Computed values

At the r²SCAN level, a Zn atom (neighbours O at 1.95, 2.02, 2.03 and 2.06 Å; nearest metal Zn at 3.02 Å; 4.21 Å from the defect) at an O vacancy (charge +1; the missing O was bonded to 1 Ga and 2 Zn; nearest metals Ga at 1.8 Å, Zn at 2.1 Å, Zn at 2.3 Å, Zn at 3.2 Å and Ga at 3.4 Å) in Ga-Zn-O in the amorphous phase (Ga:Zn at. ratio 1:2) (remark: not checked against measurements; a learned potential made the glass; it may ionize in a larger cell; the isotropic part lacks core polarization; this form is never the stable one in HSE06) shows a ⁶⁷Zn Fermi contact coupling constant of 38.4 MHz, a smallest-magnitude principal value of the ⁶⁷Zn hyperfine tensor of 37.5 MHz, an intermediate-magnitude principal value of the ⁶⁷Zn hyperfine tensor of 37.9 MHz and a largest-magnitude ⁶⁷Zn A-tensor principal component of 39.7 MHz.